{"formula": "WFe2Ni", "sg": "P4/mmm, No. 123", "case": "biaxial ε_∥ = +1.6%, (001) plane", "xc": "PBEsol+SOC", "N(E) within ~0.2 eV of E_F [states/eV per atom]": 0.948, "max. atomic spin moment m_s [μ_B]": 0.974, "magnitude of the largest atomic orbital magnetic moment [μ_B]": 0.034}
{"formula": "K2MnCl4Br2", "sg": "I4/mmm, No. 139", "case": "under uniaxial strain of +2.4% in the [001] direction", "xc": "PBEsol+SOC", "magnetic moment [μB/atom]": 0.33}
{"formula": "t-HfO2", "case": "+1.6% [110] uniaxial strain, lateral dimensions fixed", "xc": "r²SCAN", "electron effective mass m* [m_e]": 0.79}
{"formula": "Ta4As5", "sg": "I4/m, No. 87", "xc": "r²SCAN", "cell volume per atom [A^3/atom]": 18.7}
{"formula": "Sn4Se3SC4N4F4", "sg": "Pm, No. 6", "case": "+1.5% biaxial strain parallel to (001), zero out-of-plane strain", "xc": "EV93", "calculated bandgap energy [eV]": 2.73}
{"formula": "ThCr2Si2-type BaRh2As2", "sg": "I4/mmm, No. 139", "case": "under uniaxial strain of -1% in the [001] direction", "xc": "r²SCAN", "N(E) within ~0.2 eV of E_F [states/eV per atom]": 0.687, "strain energy E_s [meV/atom]": 0.606, "uniaxial stress (tension positive) [GPa]": -0.674}
{"formula": "MnHfF6", "sg": "R-3, No. 148", "xc": "MACE-MPA-0 (machine-learned potential)", "remark": "doubtful", "lowest q = 0 optical phonon frequency ν_opt (minus sign if imaginary) [cm⁻¹]": 28.98}
{"formula": "B19 MoPt", "case": "under uniaxial strain of -0.5% in the [100] direction", "xc": "r²SCAN", "maximum first-shell bond length around platinum [Å]": 2.838, "average transverse strain [%]": 0.123}
{"formula": "V2Pd3", "sg": "I4/mmm, No. 139", "xc": "OFR2", "remark": "doubtful: it includes the strain energy of another functional's geometry", "E_form [eV/atom]": -0.23}
{"formula": "CrFe5Pt", "sg": "R3m, No. 160", "xc": "SevenNet-l3i5 (machine-learned potential)", "shear modulus (VRH average) [GPa]": 58.66, "VRH Young's modulus [GPa]": 162.9, "elastic modulus C11 [GPa]": 357.9, "elastic modulus C12 [GPa]": 239.1, "elastic modulus C13 [GPa]": 156.9, "elastic modulus C33 [GPa]": 378.0}
{"formula": "CdHg4S2Se3", "sg": "Imm2, No. 44", "xc": "r²SCAN", "cell volume per atom [A^3/atom]": 28.0}
{"formula": "Co2Pt4AuCu", "sg": "P4mm, No. 99", "xc": "EAM (force field)", "shear modulus (VRH average) [GPa]": 51.52, "VRH Young's modulus [GPa]": 143.0, "elastic modulus C11 [GPa]": 327.6, "elastic modulus C12 [GPa]": 167.9, "elastic modulus C13 [GPa]": 195.4, "elastic modulus C33 [GPa]": 208.8}